First-principles data

HfIr3 on AlN(10-10) by r2SCAN with HSE06 band edges (remark: this method failed its lab check) -> electron barrier 3.05 eV, hole barrier 2.56 eV
β-(AlxIn1−x)2O3 (x = 0.75)/β-Ga2O3 interface on a (−201) β-Ga2O3 substrate by a dielectric-dependent hybrid+SOC (remark: this method failed a lab check: barrier for holes) -> hole barrier from the first layer into the second -0.047 eV